Calculated properties

With WC, we obtain for Ti4Mo3 [R-3m] (remark: doubtful: it includes the strain energy of another functional's geometry) a formation energy of -0.1 eV/atom.

Calculations on Al₃Ga₂PSb₂As₂ [C2] with LAK (remark: doubtful: it includes the strain energy of another functional's geometry) yield a formation energy of -0.4 eV/atom.